We ran PBEsol on r2SCAN geometries on Ga on Ir's site in IrSi [Pnma] (rich limits set by the pure elements or spontaneous vacancies, ignoring other compounds) (remark: not checked against measurements) and found that its solution energy of Ga under Ir-rich conditions, relative to bulk Ga is 1.24 eV and its solution energy of Ga under Si-rich conditions, relative to bulk Ga is -0.22 eV. When the elementary step cyclo[CH2CH2CH2CHCH]_ads → cyclo[CH2CH2CHCHCH]_ads + H_ads at the Al-terminated Ni2Al3(10-11) surface is calculated with RPBE//rev-vdW-DF2, the transition-state energy relative to the adsorbed reactant is 1.08 eV and the transition-state energy relative to the gas-phase reactant is 0.30 eV. When SiHCl3* → SiHCl2* + Cl* on the Si-terminated TaSi2(10-12) surface with 7.9 CH3/nm² preadsorbed (1.53 nm² cell) is calculated with harmonic transition-state theory on optB88-vdW//rev-vdW-DF2 (remark: the same calculation in rev-vdW-DF2 missed its lab check on clean surfaces' barriers; the surface itself rearranges; the layer rearranges into a higher form than its reference, and a lower one may exist; an adsorbed state may be short-lived; the layer has a lower arrangement that the search missed; the barrier may be too high, as the path starts above the reactants' lowest state; the barrier may be too low, as DFT didn't follow the whole path), the log₁₀(k_−1/s⁻¹), reverse step, per site with θ = 1 for each reacting adsorbate, T = 300 °C is -2.6. When the etch step (*Ge)(*GeF)GeF2 + F(g) → (*Ge)GeF3 + *GeF• (F• breaking the Ge-Ge chain bond; once the site has reacted with 1 F2) on Ge(110), with one F on each top Ge atom (1.36 nm² cell) is calculated with rev-vdW-DF2//r2SCAN+rVV10 (remark: not checked against measurements), the energy of the product relative to the separated reactants is -3.40 eV and the reaction energy relative to the separated reactants, at the most favorable site found is -3.56 eV. When boron substituting for phosphorus in ordered In0.25Al0.75P [P-43m, #215] (an ordered alloy) is calculated with HSE06, the lowest value of q among the stable charge states is -2 e. When diffusion of titanium-site zinc via titanium vacancies in Ti2CN [I41/amd, #141] (an ordered alloy) is calculated with RPBE on r2SCAN geometries (remark: not checked against measurements; activation energies built on it missed their lab check), the migration barrier in all three dimensions is 3.59 eV and the maximum saddle-point energy of the dopant-moving jumps, with the lowest dopant–vacancy pair as zero is 0.93 eV. We ran RPBE on rescaled r2SCAN geometries on a free-standing (001) nanofilm (thickness 0.39 nm) of W2N [I41/amd, #141] (6 atomic layers, both faces W-terminated and cut 0.14 Å above the next N layer, 300 K, current along the less conductive in-plane <100> axis) (remark: not checked against measurements) and found that its ballistic conductance per unit width G/W is 2.07 G₀/nm, its ballistic electrical conductance divided by cross-section area is 0.406 ×10¹⁵ S/m², its specific ballistic conductance (G/A) divided by its bulk value is 0.459 and its conductivity relative to bulk at the same constant relaxation time is 0.257. When a surface Hf atom (bonded to 4 F and 4 O; 2.3 Å below the adsorbate-free surface's top heavy atom) beside intact adsorbed H2O2 on fluorinated (-111) surface of monoclinic HfO2 with 18.3 F atoms per nm² (coverage 0.76 per nm²) is calculated with HSE06 ΔSCF on r2SCAN+rVV10 geometries (remark: its lab check passed, but had no case like this; the surface is metastable, as it has a lower form; its calibration, in a metal, may not carry over; a bond of the surface opens; less sure for a transition metal in a compound), the Hf 4f7/2 binding energy (referenced to the vacuum level of the adsorbate-free surface, calibrated to one measured line) is 25.03 eV. We ran LAK on r2SCAN geometries on an O atom (bonded to 2 Ga and 1 Zn; 2.94 Å from the defect) at interstitial H (charge +1; as a hydroxyl; nearest metals Ga at 2.4 Å, Ga at 2.6 Å, Ga at 2.8 Å, In at 3.1 Å and Zn at 3.1 Å) in amorphous In-Ga-Zn oxide (In:Ga:Zn = 2:1:1) (remark: such values missed their lab check; a learned potential made the glass; the sign means little, as η is near 1) and found that its ¹⁷O QCC (C_Q) is 4.20 MHz. We ran ωB97X-D3(BJ) on the gas-phase reaction Hf(N(CH3)2)3Cp + cyclo[NHSiH2NHSiH2] → Hf(NHSiH2NHSiH2(cyclo[CHCHCHCHCH]))(N(CH3)2)3 (second reactant: a molecular model of a silazane ring of two Si; surface modeled: silicon nitride) and found that its bond length r(Hf–C) (reactant 1, reacting bond) is 2.51 Å, its Mayer bond order of the reacting Hf-C bond in the first reactant is 1.60 and its Hf partial charge in the first reactant (Hirshfeld scheme) is 0.63 e. We ran r2SCAN on a Ga atom (neighbours O at 1.85, 1.86 and 1.87 Å; H at 1.55 Å; nearest metal Ga at 3.04 Å; 1.55 Å from the defect) at an O vacancy holding one H (charge +1; as H on metal; the missing O was bonded to 3 Ga; nearest metals Ga at 1.9 Å, Ga at 2.1 Å, Ga at 2.4 Å, Ga at 3.4 Å and Ga at 3.6 Å) in non-crystalline In-Ga oxide of metal composition In:Ga = 1:5 (remark: not checked against measurements; a learned potential made the glass; includes a lasting rearrangement of the glass; without the cell's charged background, about 0.2 eV higher per unit of positive charge; with the core hole its sign may differ) and found that its Ga 1s XPS binding energy shift (initial-state approximation) referenced to the mean of all Ga sites in the defect-free film is -0.26 eV and its initial-state chemical shift of the Ga 1s XPS binding energy from the same atom's defect-free value is -0.16 eV. We ran LC-ωPBE-D3(BJ)/SMD//B3LYP-D4 on the aqueous cleavage of the Ge-Si bond of Ge(SiH3)3-SiH3 (a cluster model of SiGe) by HF2⁻ with NH4⁺ (3 further explicit waters, etchant at 1 mol/L, its parts already together, direct path with no adduct) (remark: this method missed its lab check) and found that its Gibbs free energy of the reactant complex relative to the separated reactants at 25 °C is 27.0 kJ/mol, its Gibbs energy of the transition state relative to the separated reactants (Ge-F forms, Si-F forms, Ge-Si breaks and H transfer, 25 °C) is 196.4 kJ/mol and its Gibbs free energy of the product complex relative to the separated reactants at 25 °C is 45.0 kJ/mol. When the reaction Si3H8(g) + H* → SiH3* + Si2H6(g) (exchange with a surface group; the two bonds swap partners) at a surface Sn atom next to Ge on H-covered Ge(001)-2×1 (2.56 nm² cell) is calculated with transition-state theory on rev-vdW-DF2//r2SCAN+rVV10 (remark: not checked against measurements), the log10 of the reaction rate per free site in s⁻¹ from the gas at 1 Torr and 300 °C is -10.2, the log10 of the reaction rate per free site in s⁻¹ from the gas at 1 Torr and 400 °C is -8.4, the log10 of the reaction rate per free site in s⁻¹ from the gas at 1 Torr and 500 °C is -7.1, the log10 of the rate constant in s⁻¹ from the adsorbed state at 300 °C is -1.2, the log10 of the rate constant in s⁻¹ from the adsorbed state at 400 °C is 0.9 and the log10 of the rate constant in s⁻¹ from the adsorbed state at 500 °C is 2.5. We ran rev-vdW-DF2//r2SCAN+rVV10 on the etch step F2(g) → 2 F (together on a further Si), with the surface's Ge-Si and Si-F parted, and Ge-F formed (the first reaction of F2 near the Ge-Si back bond of (*Si)GeF3; once the site has reacted with 2 F2) on Si0.5Ge0.5(100)-(2×1) surface, each dimer atom capped by one F (near the site: one Si atom starts bonded to Si at 2.35, Si at 2.37, Si at 2.37, Ge at 2.38 Å, 1.22 nm² cell) (remark: not checked against measurements; one random arrangement of the alloy) and found that its E_ads before reaction (negative = bound) is -0.10 eV and its energy of the product relative to the separated reactants is -6.51 eV. When the reaction Cu(hfac)(vtms)(g) + 7 (CH3)2NNH2(g) → Cu(s) + vtms(g) + 7 CH3NCH2(g) + 3 HCN(g) + 2 CO(g) + 13/2 H2(g) + 2 N2(g) + 6 HF(g) (hfac: hexafluoroacetylacetonate, vtms: vinyltrimethylsilane, SiC5H12) is calculated with CCSD(T) with measured sublimation enthalpies, the heat of reaction at 298 K (ΔH) is 1.51 eV. We ran r2SCAN on brittle cleavage along a (100) sheet of Nb solutes occupying Ti lattice sites in TiN [Fm-3m, #225] (2.79 Nb per nm² or 1 per 4 primitive cells of the plane, neutral cell, cut between atomic planes 2.12 Å apart, with Ti and N outermost on both sides, with Nb on the relaxed surface after cleaving) and found that its q_Bader(Nb) is 1.91 e, its nearest Nb–N separation is 2.034 Å and its Nb height above the topmost host atom is -0.22 Å.